Calculated properties

ZnCrZr2 [No. 123] by HSE06 hybrid DFT => calculated electronic band gap 0.00 eV
CuAgCs2Br6 [No. 139], (100) surface plane, 11.1 Å film by HISS+SOC => calculated electronic band gap 1.23 eV
AlAgPtY3Mg3 [No. 174] by BEEF-vdW => calculated electronic band gap 0.00 eV
AlZnVTi3C2 [No. 8] by HSE06 hybrid DFT => calculated electronic band gap 0.00 eV
Au3Rh2Y3, thin film exposing the (10-10) face, about 12 Å thick (on the ordered crystal's own axes) by HSE06 hybrid DFT => calculated electronic band gap 0.00 eV
Ti2Au2C [R-3m], (10-11) surface, 7.9 Å film by HISS => calculated electronic band gap 0.00 eV
AuLaO [No. 166], (11-20) surface plane, 4.1 Å film by vdW-DF2 => calculated electronic band gap 1.26 eV
Ga3IrLa [No. 107], (100) surface plane, 4.3 Å film by DFT (PBEsol) => calculated electronic band gap 0.00 eV
CoVSi [No. 186], (11-20) surface plane, 7.7 Å film by r2SCAN meta-GGA => calculated electronic band gap 0.00 eV
TaNb2Zr3Ge4 [No. 10] by r2SCAN meta-GGA => calculated electronic band gap 0.00 eV
plutonium oxybromide [No. 129], (100) surface plane, 8.1 Å film by HSE06 hybrid DFT (remark: doubtful) => calculated electronic band gap 2.72 eV
boron antimonide [No. 136] by HSEsol => calculated electronic band gap 1.06 eV
ZrHfPbBaO6 [No. 216] by DSH => calculated electronic band gap 5.14 eV
ZnRhTi [No. 164], (11-20) surface plane, 8.7 Å film by DFT (PBEsol) => calculated electronic band gap 0.00 eV
BaCuSeF [P4/nmm], (100) surface, 6.2 Å film by DFT (PBEsol) => calculated electronic band gap 0.81 eV; vs experimental value: BaCuSeF (P4/nmm): band gap = 3.0 eV (298 K, bulk, undoped)
ordered Mg0.5Hg0.5Te [No. 31] by HSE12s => calculated electronic band gap 1.36 eV
ordered ZnSe0.5Te0.5 [No. 8], (010) surface plane, 4.1 Å film by HSE06 hybrid DFT => calculated electronic band gap 3.32 eV; vs experimental value: bulk ZnSe0.5Te0.5 (alloy, F-43m): band gap = 2.3 eV
Co2ZrP2 [No. 139], (100) surface plane, 3.7 Å film by PBEsol+DMFT => calculated electronic band gap 0.00 eV
NbTi2SnS8 [C2], sheet, 2 layers by HSE06+D3(BJ) => calculated electronic band gap 0.00 eV
Zn4Mg2S5Te [No. 8] by OFR2 => calculated electronic band gap 1.19 eV
ScRh4Ga3 [R-3m], (10-10) surface, 6.2 Å film by optB88-vdW => calculated electronic band gap 0.00 eV
GaLa6Sb2, thin film exposing the (10-10) face, about 15 Å thick (on the ordered crystal's own axes) by HISS => calculated electronic band gap 0.00 eV
Zr2PbSrSe6 [No. 31] by HSE06 hybrid DFT => calculated electronic band gap 1.20 eV
RhCo2Pt [I-4m2], (100) surface, 7.4 Å film by HISS => calculated electronic band gap 0.00 eV